DFT results

PBEsol+DMFT run on Mo3Zn intermetallic (#223) finished: max. long-lived d moment (PM state) = 0.070 μB, maximum instantaneous local moment of a d shell = 1.765 μB, ratio of the quasiparticle effective mass to the band mass = 1.112
PET-MAD-S 1.6 (machine-learned potential) run on Mo3Ru3Ga2 (R3m), +1% biaxial strain in the (0001) plane finished: ΔE vs. the undeformed cell = 3.416 meV/atom, mean in-plane stress (negative in compression) = 3.857 GPa
PET-MAD-S 1.6+D3(BJ) (machine-learned potential) run on Bi3SbSe2Te4 (#6), (010) in-plane biaxial strain of -1% finished: average volume per atom = 32 Å³ per atom
GLLB-SC run on ordered Mg0.5Cd0.5S0.25Se0.75 (#156) finished: hole effective mass (harmonic mean over directions) = 0.502 m0
r2SCAN run on cobalt aluminum boride Co3Al2B2 (#65) finished: θ_D from the mean sound velocity = 644.9 K
r2SCAN run on IrRu7 intermetallic (#225) finished: density of states N(E) averaged over approximately E_F ± 0.2 eV = 0.964 states/eV per atom
HSE06 run on KTi2NbO6 (C2/m) finished: calculated minimum direct energy gap = 1.587 eV
LDA run on HfZrNi2Au2Al2 (P3m1) finished: density of states N(E) averaged over approximately E_F ± 0.2 eV = 0.474 states/eV per atom
HSE06+D3 run on C3H3BrN2O3 (#11), (100) in-plane biaxial strain of -0.5% finished: lattice constant a = 6.860 Å, cell parameter along the b axis = 6.356 Å, c lattice constant = 7.000 Å, mass per unit volume = 2.214 g/cm^3, nearest-neighbor distance averaged over all atoms = 1.270 Å, shortest O–neighbor distance in the first coordination shell = 1.221 Å
HSE06 run on TlPbGeO3F (#187) finished: lattice constant a = 5.902 Å, c lattice constant = 4.713 Å, mass per unit volume = 6.438 g/cm^3, nearest-neighbor distance averaged over all atoms = 2.053 Å, shortest Pb–neighbor distance in the first coordination shell = 2.357 Å, longest center-to-vertex distance in the Pb coordination polyhedron = 2.357 Å
r2SCAN run on V4GaGe (P4/mmm) finished: ΔE_f = -0.3 eV per atom
PET-OMat-S (machine-learned potential) run on NbRu2Cu intermetallic (#123) finished: elastic stiffness constant C44 = 149.2 GPa, VRH Poisson's ratio = 0.296, longitudinal wave velocity of the polycrystalline aggregate = 5.833 km/s, v_t (polycrystal) = 3.140 km/s, θ_D from the mean sound velocity = 429.5 K
SG4 run on thallous nitrite (#152), (0001) in-plane biaxial strain of +2.4% (remark: doubtful) finished: hole effective mass (harmonic mean over directions) = 1.646 m0
SOGGA run on ordered Cd0.4Hg0.6S (#160), -2.4% [1-100] uniaxial strain finished: ΔE vs. the undeformed cell = 2.067 meV/atom, applied uniaxial stress (σ > 0 for tension) = -1.036 GPa
rVV10 run on C2N2O6Se2 (#15), lattice parameters set to C2N2O6S2 values finished: conduction-band effective mass = 0.77 m0
rSCAN run on Li2PtBr6 (Fm-3m) (remark: doubtful: it includes the strain energy of another functional's geometry) finished: ΔE_f = -0.9 eV per atom